With r2SCAN+rVV10, we obtain for monoclinic Ge<sub>2</sub>SbTe<sub>2</sub>Se (No. 6) a volume of 28.7 Å³/atom.

With DFT (r2SCAN), we obtain for trigonal Rh<sub>7</sub>Pt<sub>2</sub> (No. 162) a formation energy of -0.01 eV/atom.

Calculations on the (100) facet of tetragonal LaYBC<sub>2</sub> (No. 107) (7.5 Å slab) with DFT (PBEsol) (remark: doubtful: the cells may differ in a second way, such as a distortion that only some of them made, so their differences needn't come from the stated change) yield a work function of 3.53 eV.

With DFT (r2SCAN), we obtain for a (110) film of BaSr2Zn (about 8 Å thick (on the ordered crystal's own axes), with La for the outermost Ba) a work function of 2.67 eV.

With optPBE-vdW, we obtain for trigonal Hf<sub>4</sub>ZrTiN<sub>6</sub> (No. 143) a density of states within about 0.4 eV of the Fermi level of 0.285 states/eV per atom.

With TM, we obtain for the (010) facet of monoclinic CdSnZnO<sub>3</sub> (No. 11) (8.8 Å slab) an ionization energy of 5.11 eV.

Calculations on a neutral Ta vacancy (site 2 of 2) in Ta2NbWS8 (Pmm2) (24-atom cell, from the pure elements) with HSE06+D3(BJ) (remark: doubtful: it includes the strain energy of another functional's geometry) yield a formation energy of 6.66 eV.

Calculations on the (001) facet of monoclinic Ca<sub>2</sub>Pd<sub>6</sub>Sb (No. 12) (12.1 Å slab) with DFT (r2SCAN) yield a mean distance to the nearest neighbour of 2.664 Å, a distance between the film's outermost nuclei of 9.881 Å and a shortest distance between two atoms of 2.555 Å.